Computed values

Crystal  System  Method  Remark  Result
fluorinated monoclinic HfO<sub>2</sub>(-111) surface with 18.3 F atoms per nm²  one impact of a neutral 50 eV Ar atom, incidence angle 75° to the normal, impact parameters 0.66 Å (F, 1.8 Å above the top) and 1.29 Å (F, 1.0 Å above the top), 0 K, depth zero at the highest host atom, positive inward, negative outward  r2SCAN molecular dynamics  one trajectory, not a mean  kinetic energy of the substrate at t = 99.2 fs 7.34 eV; kinetic energy of the substrate at t = 141.5 fs 8.14 eV; kinetic energy of the substrate at t = 389.2 fs 5.11 eV
low-quartz SiO<sub>2</sub>(0001) with 9.7 geminal silanol groups per square nanometre  one impact of a neutral 50 eV Ar atom, incident along the normal, aimed at a point 0.1 Å from the highest Si atom, on a line that passes 1.36 Å from O at the top and 1.42 Å from O 0.2 Å below the top, slab at 0 K, depths below the host's highest atom, negative above it  r2SCAN molecular dynamics  the total energy wasn't well conserved; one trajectory, not a mean  kinetic energy of the substrate at t = 0.8 fs 0.00 eV; kinetic energy of the substrate at t = 5 fs 0.00 eV; kinetic energy of the substrate at t = 9.2 fs 0.03 eV; kinetic energy of the substrate at t = 13.5 fs 0.76 eV; kinetic energy of the substrate at t = 19 fs 9.44 eV; kinetic energy of the substrate at t = 21.1 fs 17.65 eV
(100)-oriented Si slab with a 2×1 reconstruction and every dimer atom singly terminated by Br  one impact of a neutral 25 eV Cl atom, 0° incidence (along the normal), aimed 0.1 Å from the top Si atom, passing an Br 2.1 Å above the top at 0.77 Å and an Si at the top at 0.10 Å, slab temperature 0 K, depths from the uppermost host atom, positive into the slab  r2SCAN molecular dynamics  one trajectory, not a mean  kinetic energy of the substrate at t = 180 fs 5.87 eV; kinetic energy of the substrate at t = 600 fs 4.98 eV
Cu(111) without adsorbates  one impact of a neutral 50 eV Ar atom, normally incident, aimed 0.71 Å from one top-layer Cu atom and 1.90 Å from another, substrate temperature 0 K, depths relative to the highest substrate atom, negative above it  r2SCAN molecular dynamics  one trajectory, not a mean  kinetic energy of the substrate at t = 495.5 fs 7.98 eV
bare W(100)  one impact of a neutral 15 eV He atom, incident along the normal, on a line that passes 1.86 Å from W at the top and 1.91 Å from W at the top, slab at 0 K, depths below the host's highest atom, negative above it  r2SCAN molecular dynamics  one trajectory, not a mean  kinetic energy of the substrate at t = 253.9 fs 3.38 eV
bare Mo(110)  one impact of a neutral 50 eV Ar atom, incident at 55° from the normal, on a line that passes 1.28 Å from Mo at the top and 1.59 Å from Mo at the top, slab at 0 K, depths below the host's highest atom, negative above it  r2SCAN molecular dynamics  one trajectory, not a mean  kinetic energy of the substrate at t = 0.8 fs 0.00 eV; kinetic energy of the substrate at t = 5 fs 0.00 eV; kinetic energy of the substrate at t = 9.2 fs 0.00 eV; kinetic energy of the substrate at t = 13.4 fs 0.00 eV; kinetic energy of the substrate at t = 17.6 fs 0.00 eV; kinetic energy of the substrate at t = 21.8 fs 0.00 eV
freestanding monolayer h-BN  one impact of a neutral 25 eV Ar atom, 0° (normal) incidence, 0.08 Å from N and 1.38 Å from B, both at zero depth, 0 K, depth below the topmost host atom, negative for positions above it  r2SCAN molecular dynamics  one trajectory, not a mean  kinetic energy of the substrate at t = 1.2 fs 0.00 eV; kinetic energy of the substrate at t = 7.1 fs 0.00 eV; kinetic energy of the substrate at t = 13 fs 0.12 eV; kinetic energy of the substrate at t = 20.6 fs 4.80 eV; kinetic energy of the substrate at t = 42.1 fs 7.66 eV; kinetic energy of the substrate at t = 82.1 fs 10.38 eV
rearranged form of amorphous Si3N4 with F and NH  one impact of a neutral 50 eV Ar atom, incident at 75° from the normal, on a line that passes 0.80 Å from H 0.7 Å above the top and 1.53 Å from N at the top, slab at 0 K, depths below the host's highest atom, negative above it  r2SCAN molecular dynamics  one trajectory, not a mean; a learned potential made the glass  kinetic energy of the substrate at t = 0.8 fs 0.00 eV; kinetic energy of the substrate at t = 5 fs 0.00 eV; kinetic energy of the substrate at t = 9.2 fs 0.02 eV; kinetic energy of the substrate at t = 13.5 fs 0.70 eV; kinetic energy of the substrate at t = 18.2 fs 2.96 eV; kinetic energy of the substrate at t = 22.9 fs 2.49 eV